Formula & System & Functional & Isotropic ¹³C hyperfine coupling a [MHz] & Axial ¹³C hyperfine coupling b (A∥ = a + 2b) [MHz] & Net spin on the atom (in its Voronoi cell) [electrons] & Net s spin on the atom (in its PAW sphere) [electrons] & Net p spin on the atom (in its PAW sphere) [electrons] \\
\hline
4H-silicon carbide & silicon-site cadmium (Cd$_\text{Si}$), 4H polytype, charge 0, spin 1, on the hexagonal site of Si, about Cs symmetry, nucleus: C with 4 Si at 1.88 to 1.89 Å, 2.89 Å from the atom with the most spin & HSE & 6.87 & 2.65 & 0.047 & 0.003 & 0.028 \\